Computed values

cubic Y2O3, interstitial H, charge -1, atom: Y with 6 O at 2.24 to 2.39 Å and 1 H at 2.31 Å, 2.3 Å from the defect / r2SCAN / Y Bader charge q (ground state): 2.19 e / shift in the QTAIM atomic charge of Y from its value in the defect-free crystal: -0.01 e
a single H adatom on bare rutile TiO2(110) / HSE06+D3(BJ)//r2SCAN+rVV10 (remark: not checked against measurements; the program warned about an electronic state; may depend on the cell and k-mesh; depends on the slab's thickness) / adsorption energy relative to the free atom (negative = bound): -2.402 eV
bare α-Al2O3(0001), C atom (bonded to H and 2 C, and to Al of the surface; one of 2 alike) of intact adsorbed MgCp2, coverage 0.73 per nm² / HSE06 ΔSCF on r2SCAN+rVV10 geometries (remark: its lab check passed, but had no case like this; partly dissociated, with a bond stretched by over 18%) / C 1s core-electron binding energy (CEBE) from the adsorbate-free substrate's vacuum level on a scale anchored to one measured line: 289.05 eV
isolated slab with 6 metal-atom layers built from bulk ferroelectric Pca21 ZrO2 in the (001) orientation, without surface passivation, polar axis along [001], surfaces designated by the film's polarization as cut / r2SCAN on r2SCAN+rVV10 geometries (remark: not checked against measurements; the film left that phase as it relaxed, and what it became depends on the search) / surface excess energy per unit area relative to the parent crystal, averaged over both sides: 1.591 J m⁻² / energy with respect to the bulk monoclinic (P21/c) phase: 491.7 meV per cation / vacuum level difference between the polar faces (positive minus negative): 0.00 eV
rhombohedral LaAlO3 in R-3c, N on O's site next to a vacancy of La, charge +2, C1 symmetry, local vibrational mode: the 3rd highest of 3 found about its light atoms / HSE06 at r2SCAN's lattice (remark: its lab check passed, but had no case like this; the structure may be metastable in r2SCAN; further local modes may be missing) / harmonic frequency: 920 cm-1
fcc Cu(111) / D513 Pd2Al3(11-20) junction, bottom-to-top order, 20:3 surface-cell match, maximum strain 1.1%, 13° twist between close-packed rows of successive crystals / r2SCAN + Landauer transport (remark: this method missed its lab check on sharp joins of pure metals; an idealized interface) / RA: 0.686 fΩ m² / electron reflection coefficient R (mean), bottom Cu side incidence: 56.1 % / average electron reflection probability on incidence from the upper Pd2Al3: 10.8 % / Landauer conductance per unit cross-sectional area: 0.4871 ×10¹⁵ S/m²
one Pb atom on free-standing monolayer 1H-TaS2 with two S vacancies, one in each face and as close as they can be, where it lands / rev-vdW-DF2 (remark: the same calculation in r2SCAN+rVV10 missed its lab check) / distance from the sheet's mid-plane: 2.73 angstrom
gas-phase dissociative electron attachment e⁻ + Mo(NtBu)H2 → MoH2⁻ + NtBu / PBE0-D3(BJ)//ωB97X-D3(BJ) (remark: not checked against measurements) / thermodynamic threshold (T = 0 K): 3.28 eV